{"formula": "VPt2Se4Te2", "sg": "C2/m", "case": "neutral vanadium-on-Te antisite, 27-atom cell, from the pure elements", "xc": "rVV10", "formation energy [eV]": 1.25}
{"formula": "intermetallic AgCu8In3", "sg": "Cm", "case": "neutral missing In atom (VIn) (next to 3 Ag, 12 Cu and 1 In), 36-atom cell, from the pure elements", "xc": "r2SCAN", "formation energy [eV]": 1.68}